Computed values

Crystal & Case & Theory & Remark & net Ru GPC at 100 °C [atoms/nm²] & net Ru GPC at 200 °C [atoms/nm²] & net Ru GPC at 300 °C [atoms/nm²] & net Ru GPC at 400 °C [atoms/nm²] \\
\hline
plasma-free ALD of Ru metal on Ru(0001) with bis(cyclopentadienyl)ruthenium(II) and CH$_{3}$OH & doses: 10 Pa for 2 s then 100 Pa for 10 s, with 5 s purges & a mean-field microkinetic model on RPBE//rev-vdW-DF2 (worse than guessing on published processes) & this model missed its lab check; the model has no sink for the precursor's carbon, so any that stays limits growth; no growth of Ru; that may be false, as this functional puts deposition too far uphill & 0.00 & 0.00 & 0.00 & 0.00 \\